First-principles data

## monolayer CdCl2 on monolayer GaSe (parallel, AbbA BcA stacking), sites lettered from the bottom, anions in capitals, strained to a common lattice
rev-vdW-DF2 results
remark: not checked against measurements
electrostatic potential step (vacuum above minus below): 36.5 mV
interlayer shear mode of rigid layers: 14.0 cm-1
interlayer breathing mode of rigid layers: 28.2 cm-1

## bilayer of GaSe-type Ga2SeTe (Se-Ga-Ga-Te from the bottom) on SnSe2 midway between AbC AccA and AbC BaaB stacking, sites lettered from the bottom, anions in capitals, strained to a common lattice
optB86b-vdW results
remark: not checked against measurements; rough, as the gap is nearly or fully closed
electrostatic potential step (vacuum above minus below): 507.3 mV

## an antiparallel bilayer of CdI2-type ZnCl2 in AbC AcB stacking, sites lettered from the bottom, anions in capitals
HSE06-D3(BJ) on r2SCAN+rVV10 geometries results
remark: not checked against measurements
electrostatic potential step (vacuum above minus below): -2.6 mV

## bilayer of GaSe-type GaInSe2 (Se-In-Ga-Se from the bottom) on ZrSe2 midway between AbC AbbA and AbC BccB stacking, sites lettered from the bottom, anions in capitals, strained to a common lattice
HSE06-D3(BJ) on r2SCAN+rVV10 geometries results
remark: not checked against measurements
electrostatic potential step (vacuum above minus below): 308.1 mV

## bilayer of GaSe-type GaInS2 (S-Ga-In-S from the bottom) on HfSe2 in AbC BaaB stacking, sites lettered from the bottom, anions in capitals, strained to a common lattice
optB86b-vdW results
remark: not checked against measurements
electrostatic potential step (vacuum above minus below): -413.7 mV
interlayer shear mode of rigid layers: 12.3 cm-1
interlayer breathing mode of rigid layers: 27.1 cm-1

## AbC BaC-stacked PtSSe on PtSe2, with PtSSe ordered S-Pt-Se from the bottom, sites lettered from the bottom, anions in capitals, strained to a common lattice
rev-vdW-DF2 results
remark: not checked against measurements
electrostatic potential step (vacuum above minus below): 354.5 mV
interlayer shear mode of rigid layers: 19.9 cm-1
interlayer breathing mode of rigid layers: 29.5 cm-1

## parallel bilayer of GaSe-type AlSe on GaSe in AbbA AbbA stacking, sites lettered from the bottom, anions in capitals, strained to a common lattice
HSE06-D3(BJ) on r2SCAN+rVV10 geometries results
remark: not checked against measurements
electrostatic potential step (vacuum above minus below): 7.6 mV

## a bilayer of GaSe-type Ga2SSe (Se-Ga-Ga-S from the bottom) on GaSe in AbbA AccA stacking, sites lettered from the bottom, anions in capitals, strained to a common lattice
HSE06-D3(BJ) on r2SCAN+rVV10 geometries results
remark: not checked against measurements
electrostatic potential step (vacuum above minus below): -215.6 mV

## bilayer of BiTeI (Te-Bi-I from the bottom) midway between AbC AbC and AbC BcA stacking, sites lettered from the bottom, anions in capitals
optB86b-vdW results
remark: not checked against measurements
electrostatic potential step (vacuum above minus below): -769.5 mV

## bilayer of H-WSeTe (Se-W-Te from the bottom) on H-WSeTe (Te-W-Se from the bottom) in AbA BcB stacking, sites lettered from the bottom, anions in capitals
rev-vdW-DF2 results
remark: not checked against measurements
electrostatic potential step (vacuum above minus below): -72.3 mV
interlayer shear mode of rigid layers: 14.8 cm-1
interlayer breathing mode of rigid layers: 24.9 cm-1
splitting of the top two valence bands at K: 77 meV
mean electrostatic potential at the upper layer's atoms minus the lower's: -71.3 mV

## a bilayer of HfSSe (Se-Hf-S from the bottom) on GaSe in AbbA BaC stacking, sites lettered from the bottom, anions in capitals, strained to a common lattice
rev-vdW-DF2 results
remark: not checked against measurements
electrostatic potential step (vacuum above minus below): 33.7 mV
interlayer shear mode of rigid layers: 11.0 cm-1
interlayer breathing mode of rigid layers: 26.5 cm-1

## AbC CaB-stacked ZrSSe on PtSe2, with ZrSSe ordered Se-Zr-S from the bottom, sites lettered from the bottom, anions in capitals, strained to a common lattice
rev-vdW-DF2 results
remark: not checked against measurements
electrostatic potential step (vacuum above minus below): -96.3 mV